* ZrRhGa (Pnma): GGA-PBEsol magnetic moment 0.00 μB per atom
* CoIrCl6 (F222): r2SCAN+rVV10 magnetic moment 0.00 μB per atom
* PbSnP2S6 (P2_1): HSE06+D3 magnetic moment 0.00 μB per atom
* marcasite-type RuSb2 (Pnnm): GGA-PBE magnetic moment 0.00 μB per atom
* Pb(OH)2 (P-3m1): r2SCAN+rVV10 magnetic moment 0.00 μB per atom
* D022-TiGa3: r²SCAN magnetic moment 0.00 μB per atom
* bismuth triborate (BiB3O6) (P-1): r²SCAN magnetic moment 0.00 μB per atom
* AcPdAs (P6_3/mmc): r²SCAN magnetic moment 0.00 μB per atom